First-principles data

Formula  Space group  System  Functional  Result  experiment
LiAlSe2  I-42d  -  DFT (r2SCAN)  E_form -1.28 eV per atom  -
trigonal YLuAl₂O₆  P-3m1, No. 164  -  DFT (r2SCAN)  conduction-band effective mass 0.40 m_e  -
PuSb  P63/mmc  -  DFT (r2SCAN)  E_form -0.97 eV per atom  PuSb (Fm-3m): formation enthalpy = -0.77732 eV/atom (298 K)
cubic Nb₆AlSn  Pm-3, No. 200  -  PET-MAD-S 1.6 (machine-learned potential)  atomic volume 18.2 A^3/atom  -
cubic MoCr₄Al  F-43m, No. 216  -0.75% uniaxial strain along [110]  DFT (PBEsol)  atomic volume 12.4 A^3/atom  -
orthorhombic CrOs₃Al₂  Cmmm, No. 65  -  DFT (LDA)  net spin moment 0.00 μ_B/atom  -
La2TiZnAs2O2  P-4m2  +1.5% uniaxial strain along [100]  LAK  calculated E_gap 0.00 eV  -
triclinic Al₂TaNbO₈  P-1, No. 2  -  DFT (PBEsol)  calculated lowest direct bandgap 3.346 eV  -